First-principles data

Ca3Cd2Ga intermetallic (space group P-3m1) / r2SCAN meta-GGA / plasma frequency ωp 5.32 eV / root-mean-square Fermi velocity 7.50 ×10⁵ m/s / ρ0 × λ 14.0 ×10⁻¹⁶ Ω m² / minimum unscreened plasma frequency 5.31 eV / ωp,max 5.33 eV / resistivity scaling figure of merit ρλ for the best axis 13.8 ×10⁻¹⁶ Ω m²
La5 S4 Sb1 (space group Immm) / r2SCAN+rVV10 / Fermi-level density of states g(EF) in the presence of SOC 0.52 per eV per atom
potassium yttrium double sulfate (space group R-3) / r2SCAN meta-GGA / electron effective mass m* 6.90 mₑ
niobium gallium tin carbide (Nb4GaSnC2) (space group P-6m2) / r2SCAN meta-GGA / ε2^inter(3 eV) 17 / ε2^inter(5 eV) 13